DFT results

Sn3Ge2Si7 in P3m1, no. 156, biaxial ε∥ = +2%, (11-20) plane / DFT (PBEsol) / E(ε) − E(0): 8.552 meV/atom / average in-plane stress (tensile positive): 2.850 GPa
Cu3Ni3Sn2 in Pm, no. 6, biaxial ε∥ = +2.4%, (010) plane / PET-MAD-S 1.6 (machine-learned potential) / E(ε) − E(0): 9.859 meV/atom / average in-plane stress (tensile positive): 4.720 GPa
Ag3AuHg2O8 in P-1, no. 2, uniaxial [100] strain of -1% / SevenNet-0 (machine-learned potential) / E(ε) − E(0): 0.392 meV/atom / σ_uniaxial (tensile > 0): -0.891 GPa
InGeTe3 in R-3, -4.5% biaxial strain in the (0001) plane, other dimensions held / rev-vdW-DF2 / E(ε) − E(0): 40.36 meV/atom / average in-plane stress (tensile positive): -4.833 GPa
ordered Ba0.25Sr0.75O2 in Fmmm, no. 69, -3% axial strain along [001] at fixed cross-section / PET-OMAD-S (machine-learned potential) / E(ε) − E(0): 9.723 meV/atom / σ_uniaxial (tensile > 0): -7.015 GPa
NaAgCdSeS in P3m1, no. 156, uniaxial [1-100] strain of -1.5% / CHGNet 0.3.0 (machine-learned potential) / E(ε) − E(0): -0.047 meV/atom / σ_uniaxial (tensile > 0): -0.079 GPa
SrMgSn2Se4 in Cmmm, no. 65, biaxial ε∥ = +1.5%, (100) plane / r2SCAN meta-GGA / E(ε) − E(0): 3.538 meV/atom / average in-plane stress (tensile positive): 1.359 GPa
Tl2SnCl6 in Fm-3m, -1.5% biaxial strain in the (001) plane / PET-OMat-S (machine-learned potential) / E(ε) − E(0): 0.753 meV/atom / average in-plane stress (tensile positive): -0.280 GPa